Computed values

| crystal | space group | theory | result |
|---|---|---|---|
| Ca2Pd3InGa4 intermetallic | P-4m2 | r2SCAN meta-GGA | states at the Fermi level per eV per atom of its element (Ca 3d) 0.40; states at the Fermi level per eV per atom of its element (Pd 4d) 0.25; states at the Fermi level per eV per atom of its element (In 5s) 0.039; states at the Fermi level per eV per atom of its element (In 5p) 0.29; states at the Fermi level per eV per atom of its element (Ga 4s) 0.057; states at the Fermi level per eV per atom of its element (Ga 4p) 0.55 |
| TlCe4S8 (thallium cerium sulfide) | C2/m | r²SCAN+rVV10 | states at the Fermi level per eV per atom of its element (Tl 6s) 0.022; states at the Fermi level per eV per atom of its element (Tl 6p) 0.016; states at the Fermi level per eV per atom of its element (Ce 5d) 0.008; states at the Fermi level per eV per atom of its element (Ce 4f) 2.71; states at the Fermi level per eV per atom of its element (S 3p) 0.008 |